At the r²SCAN level, MnGe$_{4}$Se$_{5}$(100) (I4, #79) (8.7 Å film) shows an ionisation energy of 4.27 eV.

According to HSE06+D3, an atomically thin sheet of MoSSe (R3m, #160) (4 layers) (remark: doubtful) has an ionisation energy of 4.95 eV.

At the MGGAC level, hafnium tritelluride (P2$_{1}$/m, #11) shows a density of states within about 0.4 eV of the Fermi energy of 0.246 states/eV per atom.

At the r²SCAN level, oxygen replacing nitrogen (site 3 of 3) in ordered W$_{0.2}$Mo$_{0.8}$N (P$\bar{6}$m2, #187) (1 in 20) shows an a of 2.863 Å, a unit-cell parameter c of 14.39 Å, a mean distance between the dopant and its 6 nearest neighbours of 2.322 Å and a change in average atomic volume of 1.021 %.

At the PET-OMat-S (machine-learned potential) level, Ti$_{2}$CuAl$_{3}$ (P6$_{3}$/mmc, #194) shows a C$_{44}$ of 79.49 GPa, a Poisson's ratio (Hill) of 0.202, a polycrystalline longitudinal sound velocity of 7.347 km s⁻¹, a shear sound speed (polycrystalline) of 4.492 km s⁻¹ and an elastic Debye temperature θ$_{D}$ of 594.1 K.

According to r²SCAN, the (010) surface of K2AgVS4 (Fddd) (16.1 Å film) has a calculated E$_{gap}$ of 0.90 eV.

At the GGA-PBEsol level, ruthenium replacing manganese in Mn$_{3}$Pt (Pm$\bar{3}$m, #221) (4.17% Ru) (remark: doubtful) shows a density of states within about 0.4 eV of the Fermi energy of 0.851 states/eV per atom, a spin polarization near the Fermi level of -2.27 % and a largest local magnetic moment (spin contribution) of 2.727 μB.

At the HLE16 level, ordered Mg$_{0.4}$Cd$_{0.2}$Zn$_{0.4}$Se (R3m, #160) shows a hole effective mass m$_{h}$* harmonically averaged over directions of 0.708 m_e.

At the GGA-PBEsol level, Rh$_{2}$CuAl$_{3}$(110) (P4/mmm, #123) (8.3 Å film) shows a workfunction of 4.80 eV.

According to GGA-PBEsol, Cs2CuAuCl2Br4 (I4/mmm) has a calculated max. energy gap near E$_{F}$ of 1.363 eV and a calculated occupied-unoccupied gap of 0.547 eV.

According to HSE, TiAu2Zn2 (Cmcm) (remark: doubtful: it includes the strain energy of another functional's geometry) has an enthalpy of formation of -0.28 eV atom⁻¹.

According to GGA-PBEsol, ordered Hf$_{0.5}$Zr$_{2.5}$In$_{4}$ (Cmmm, #65) has an enthalpy of formation of -0.18 eV atom⁻¹.

At the GGA-PBEsol level, neutral antisite chlorine on the manganese sublattice in Tl$_{2}$MnCl$_{2}$Br$_{4}$ (I4/mmm, #139) (36-atom cell) (remark: doubtful: the moment doesn't fit the electron count, so bands are partly filled on this k-mesh) shows a total magnetic moment per cell of 9 μB and a largest local magnetic moment (spin contribution) of 2.845 μB.

According to HSE, a neutral Ni interstitial in SrIrNiZn (R3m) (32-atom cell) has a density of states within about 0.4 eV of the Fermi energy of 0.390 states/eV per atom.

At the vdW-DF3-opt2 level, silicon replacing carbon in a sheet of LiCN$_{4}$H$_{2}$O (1 in 4) (remark: doubtful) shows an ionisation energy of 5.54 eV.

At the r²SCAN level, Co$_{3}$Zn(11$\bar{2}$0) (R$\bar{3}$m, #166) (5.0 Å film) shows a net spin moment of 1.36 μ_B/atom.

According to r²SCAN, a neutral nitrogen interstitial in Sc$_{2}$Pd$_{2}$Pb (P4/mbm, #127) (30-atom cell) has a maximum atomic displacement in the host lattice of 0.477 Å.

According to rVV10, chlorine replacing sulfur (site 1 of 3) in PdNb$_{2}$S$_{6}$ (C2/m, #12) (5.56% Cl) has a density of states within about 0.4 eV of the Fermi energy of 0.205 states/eV per atom.

According to HSEsol, NbRh(110) (Pmma, #51) (3.7 Å film) (remark: doubtful: it includes the strain energy of another functional's geometry) has a surface energy per unit area of 2.57 J m⁻².

According to GGA-PBEsol, neutral interstitial gold in Ba$_{3}$Au$_{4}$Al$_{4}$ (I$\bar{4}$2m, #121) (33-atom cell) has a density of states within about 0.4 eV of the Fermi energy of 0.551 states/eV per atom.

According to GGA-PBEsol, In$_{3}$N$_{2}$P (Cmc2$_{1}$, #36) has an a of 3.726 Å, a length of lattice vector b of 19.55 Å and a unit-cell parameter c of 6.044 Å.

At the LDA level, a neutral H interstitial in Ga4P3As (Cc) (32-atom cell, from the pure elements) (remark: doubtful: it includes the strain energy of another functional's geometry) shows an E$_{form}$ of 1.43 eV.

At the PET-OMat-S (machine-learned potential) level, V$_{8}$W(100) (I4/mmm, #139) (8.9 Å film) shows a surface energy per unit area of 2.47 J m⁻².

According to GGA-PBEsol, scandium replacing tantalum (3-fold site) in Ta$_{3}$AlC$_{2}$ MAX phase (1 in 24) has a density of states within about 0.4 eV of the Fermi energy of 0.259 states/eV per atom.

At the MACE-MPA-0 (machine-learned potential) level, Cd3Zn2Se2Te3 (R3m) shows a mean atomic volume of 31.3 Å3/atom.

According to r²SCAN, a neutral vacancy on the barium sublattice (next to 3 Ge and 1 Si) in ordered Ba$_{2}$Si$_{0.5}$Ge$_{0.5}$ (R$\bar{3}$m, #166) (24-atom cell) (remark: doubtful: the moment doesn't fit the electron count, so bands are partly filled on this k-mesh) has a total magnetic moment per cell of 0.663 μB and a largest local magnetic moment (spin contribution) of 0.072 μB.

According to HSE12s, a thin film exposing the (100) face of Rb$_{2}$PBr$_{5}$ (about 12 Å thick (on the ordered crystal's own axes)) has a calculated E$_{gap}$ of 3.06 eV.

According to EV93, the (100) surface of Zr3GeO (Cmcm) (5.3 Å film) has a workfunction of 2.87 eV.

According to r²SCAN, TaSn2 (P6422) has an a of 5.371 Å, a unit-cell parameter c of 7.404 Å, a crystal density of 11.27 g/cc, a mean NN distance of 2.913 Å and a shortest interatomic distance d$_{min}$ of 2.913 Å.

At the HISS level, the (11-20) surface of Cd4ZnSSe4 (R3m) (8.4 Å film) (remark: doubtful: it includes the strain energy of another functional's geometry) shows a surface energy per unit area of 0.35 J m⁻².

At the GGA-PBEsol level, neutral antisite molybdenum on the silver sublattice in NbMo$_{5}$PtAg (Pmm2, #25) (32-atom cell) shows a density of states within about 0.4 eV of the Fermi energy of 0.914 states/eV per atom.

According to r²SCAN, mercury replacing zinc in ordered Cd$_{0.5}$Zn$_{0.5}$Te (P3m1, #156) (1 in 9) has a ΔE$_{sub}$ of 0.66 eV.